V<sub>2</sub>CrCo (P4/mmm), neutral Vac<sub>Cr</sub>, 32-site supercell, all Δμ = 0 relative to the elemental phases by r²SCAN (remark: doubtful) -> ΔE<sub>f</sub> 2.21 eV
M'-YTaO4 (P2/c), Ca substituting for Y, 1 in 4 by AM05 (remark: doubtful: the moment doesn't fit the electron count, so bands are partly filled on this k-mesh) -> M<sub>tot</sub> per cell 0.720 μ_B, largest local spin magnetic moment μ<sub>spin</sub> 0.050 μ_B
Y<sub>3</sub>PS<sub>2</sub> (P-3m1) by r²SCAN -> density of states N(E) averaged over approximately E<sub>F</sub> ± 0.4 eV 0.351 states/eV per atom
InGeS<sub>3</sub>, Zn<sub>In</sub> in a sheet, 1-in-8 replacement by r²SCAN -> M<sub>tot</sub> per cell 1 μ_B, largest local spin magnetic moment μ<sub>spin</sub> 0.043 μ_B